Task: estimate the DFT-r2SCAN result for Ca₂K₂PAs in P4mm, #99.
Answer: formation energy per atom -1.00 eV atom⁻¹

Q: What does r²SCAN+rVV10 give for Be₂MgF₆ in P3̄1m, #162?
A: The formation energy per atom is -3.50 eV atom⁻¹.

Q: What does PBEsol+D3(BJ) give for GeSi₇C₈ in F4̄3m, #216 (remark: doubtful: it includes the strain energy of another functional's geometry)?
A: The formation energy per atom is -0.20 eV atom⁻¹.

Q: What does DFT-r2SCAN give for CdMg₃O₄ in C2/m, #12?
A: The formation energy per atom is -2.52 eV atom⁻¹.

Task: estimate the DFT-r2SCAN result for W₃Si₂Ge₄ in C2, #5.
Answer: formation energy per atom 0.10 eV atom⁻¹

Task: estimate the DFT (LDA) result for InTlNa₂Br₄ in P2/m, #10 (remark: doubtful: it includes the strain energy of another functional's geometry).
Answer: formation energy per atom -1.30 eV atom⁻¹

Q: What does DFT-r2SCAN give for Ba2Au in Fm-3m?
A: The formation energy per atom is -0.53 eV atom⁻¹.

Q: What does rev-vdW-DF2 give for AgNa₂AsS₄ in I4̄, #82?
A: The formation energy per atom is -0.60 eV atom⁻¹.

Task: estimate the DFT (LDA) result for Au₂Ba in P6/mmm, #191.
Answer: formation energy per atom -0.69 eV atom⁻¹

Q: What does PBEsol+SOC give for Mg₃PbTeSSe₂ in Cm, #8 (remark: doubtful: it includes the strain energy of another functional's geometry)?
A: The formation energy per atom is -0.89 eV atom⁻¹.

Q: What does DFT-HSE06 give for MoNbGe₂ in P3m1, #156?
A: The formation energy per atom is -0.18 eV atom⁻¹.

Task: estimate the MACE-MPA-0 (machine-learned potential) result for Bi₂Ba₄O in I4/mmm, #139.
Answer: formation energy per atom -1.45 eV atom⁻¹

Q: What does GAM give for MgHg4Se2Te3 in R3m?
A: The formation energy per atom is -0.12 eV atom⁻¹.

Q: What does OFR2 give for NbAlPb₂O₆ in Fm3̄m, #225?
A: The formation energy per atom is -2.26 eV atom⁻¹.

Task: estimate the r²SCAN+SOC result for Ir₂TiSc in Cmmm, #65 (remark: doubtful: it includes the strain energy of another functional's geometry).
Answer: formation energy per atom -1.00 eV atom⁻¹

Task: estimate the TM result for Sr2Cd2In6O12Te in Fmm2.
Answer: formation energy per atom -1.52 eV atom⁻¹